According to PBEsol, AgZn2GaO4 in No. 10 (on the lattice of AgCd2GaO4) has a mean distance to the nearest neighbour of 2.118 Å and a mean distance from the Zn site to its 6 nearest neighbours of 2.301 Å. According to PET-MAD-S 1.6 (machine-learned potential), Pb4TeSe3 in No. 221 (-2.4% uniaxial strain along [111]) has a lowest optical phonon at the zone centre (negative if imaginary) of -37.05 cm⁻¹. At the PET-OMAD-S (machine-learned potential) level, ScGaSi2O7 in No. 5 (at 5 GPa) shows a volume of 10.6 Å³/atom. At the LDA level, TaNbW2S8 in No. 187 shows a volume of 17.8 Å³/atom.